We ran DFT (PBEsol) on Rb2CuAuC4 [P4/mmm] (2 + 2 superlattice) and found that its median of the energy distribution of optical transitions is 4.431 eV.
We ran HSE06 hybrid DFT on Be$_4$CoAl intermetallic [F$\bar{4}$3m] and found that its median of the energy distribution of optical transitions is 3.037 eV.